Computed values

formula	symmetry	method	result
Co1 Li3 Mn1 O5	C2/m	r2SCAN+U	electron occupation of the 3d subshell per cobalt atom 7.2; mean energy of the filled cobalt 3d states measured from the valence band edge -2.03 eV; electron occupation of the 3d subshell per manganese atom 4.8; mean energy of the filled manganese 3d states measured from the valence band edge -4.06 eV; electron occupation of the 2p subshell per oxygen atom 5.1; mean energy of the filled oxygen 2p states measured from the valence band edge -3.00 eV
CuP10	P-1	r2SCAN+rVV10	electron occupation of the 3d subshell per copper atom 9.7; mean energy of the filled copper 3d states measured from the valence band edge -2.96 eV; electron occupation of the 3p subshell per phosphorus atom 3.4; mean energy of the filled phosphorus 3p states measured from the valence band edge -4.36 eV
η-Nb₄Ni₂C	-	DFT-r2SCAN	electron occupation of the 4d subshell per niobium atom 4.2; mean energy of the filled niobium 4d states measured from the Fermi level -2.38 eV; electron occupation of the 3d subshell per nickel atom 8.7; mean energy of the filled nickel 3d states measured from the Fermi level -2.20 eV; electron occupation of the 2p subshell per carbon atom 3.2; mean energy of the filled carbon 2p states measured from the Fermi level -4.07 eV
Au1 Pd1 Y2	Amm2	DFT-r2SCAN	electron occupation of the 4d subshell per yttrium atom 2.0; mean energy of the filled yttrium 4d states measured from the Fermi level -2.30 eV; electron occupation of the 4d subshell per palladium atom 9.3; mean energy of the filled palladium 4d states measured from the Fermi level -3.27 eV; electron occupation of the 5d subshell per gold atom 9.5; mean energy of the filled gold 5d states measured from the Fermi level -5.40 eV